DFT results

compound  symmetry  system  theory  remark  γ_surf [J/m2]
(110)-oriented L21 SnPd2Ti surface  -  6.8 Å film  PBEsol  -  1.44
(100)-oriented CuMgBaAs2 surface  I-4m2, No. 119  8.4 Å film  r2SCAN  -  0.77
SrMg2Ag4  I4/mmm  (100) surface, 10.7 Å film  HISS  doubtful: it includes the strain energy of another functional's geometry  0.90
AuSn2  C2/c  (001) surface, 6.4 Å film  r2SCAN  -  0.56
(110)-oriented NiPd3PtFe5 surface  P4mm, No. 99  7.5 Å film  PET-OMat-S (machine-learned potential)  -  1.95
CsC  Pnma  (010) surface, 7.4 Å film  LDA  doubtful: it includes the strain energy of another functional's geometry  0.33
(100)-oriented TiLaSb2 surface  P4/nmm, No. 129  12.7 Å film  r2SCAN+SOC  -  1.07
(11-20)-oriented PbMgS2 surface  R-3m, No. 166  3.9 Å film  r2SCAN  -  0.27
(11-20)-oriented CuPt-ordered Ga2PAs surface  -  7.8 Å film  SevenNet-0 (machine-learned potential)  -  0.61
YPd2Sn2  P4/nmm  (100) surface, 4.4 Å film  PET-OMat-S (machine-learned potential)  -  0.72
(110)-oriented PdMoTa2 surface  P4/mmm, No. 123  9.1 Å film  PBEsol  -  2.41
Zr3GaN  Cmcm  (110) surface, 12.9 Å film  HSE06  doubtful: it includes the strain energy of another functional's geometry  2.22
YScIrZn  F-43m  (110) surface, 7.1 Å film  PET-OMAD-S (machine-learned potential)  -  1.23
(010)-oriented AlIn2P3 surface  Cmc21, No. 36  10.5 Å film  vdW-DF3-opt1  doubtful: it includes the strain energy of another functional's geometry  0.71
Ti3SiO  Cmcm  (110) surface, 11.9 Å film  PBEsol  -  2.31
La2Al2Ge  Cmcm  (100) surface, 6.1 Å film  PET-OMat-S (machine-learned potential)  doubtful: the cells may differ in a second way, such as a distortion that only some of them made, so their differences needn't come from the stated change  0.94
(001)-oriented YSeO3F surface  P21/c, No. 14  7.0 Å film  vdW-DF3-opt2  doubtful: it includes the strain energy of another functional's geometry  0.69
(010)-oriented Ga5Ge surface  Cmmm, No. 65  11.9 Å film  HSE06  doubtful: it includes the strain energy of another functional's geometry  0.54
(101)-oriented TiZnBaSe4 surface  P4/nbm, No. 125  9.6 Å film  mBEEF  doubtful: it includes the strain energy of another functional's geometry  0.41
(010)-oriented BiAuSrSe3 surface  P21/m, No. 11  12.2 Å film  PET-MAD-S 1.6+D3(BJ) (machine-learned potential)  -  0.55
(11-20)-oriented Cd3Mg2S3Te2 surface  R3m, No. 160  6.4 Å film  SCAN+rVV10  doubtful: it includes the strain energy of another functional's geometry  0.46
(100)-oriented Bi2In8Au surface  C2/m, No. 12  8.5 Å film  r2SCAN  doubtful: it includes the strain energy of another functional's geometry  0.35
(10-11)-oriented Ag2Pt surface  P-3m1, No. 164  11.4 Å film  PBEsol  -  1.63
(001)-oriented HfLi2Na2O4 surface  C2/m, No. 12  12.2 Å film  r2SCAN  -  0.52
CdHg2Zn2Se5  Imm2  (100) surface, 8.3 Å film  SG4  doubtful: it includes the strain energy of another functional's geometry  0.24
(010)-oriented Ni2Y3Si2 surface  Immm, No. 71  6.1 Å film  HSE06  doubtful: it includes the strain energy of another functional's geometry  1.60
(001)-oriented lacunar spinel V4GeSe8 surface  F-43m, No. 216  15.1 Å film  r2SCAN  doubtful: it includes the strain energy of another functional's geometry  0.22
(100)-oriented CrMo3C4 surface  Imm2, No. 44  7.1 Å film  MACE-MPA-0 (machine-learned potential)  -  2.95
(010)-oriented Zn8Pt2Mn surface  Immm, No. 71  10.5 Å film  optB88-vdW  not the ground state; doubtful: it includes the strain energy of another functional's geometry  1.34
(100)-oriented NiIr2La2 surface  Immm, No. 71  4.3 Å film  PBEsol  -  1.33
Ta4Rh5  I4/mmm  (100) surface, 16.8 Å film  BEEF-vdW  doubtful: it includes the strain energy of another functional's geometry  2.54
KSrBr3  Cmcm  (110) surface, 12.6 Å film  WC  doubtful: it includes the strain energy of another functional's geometry  0.25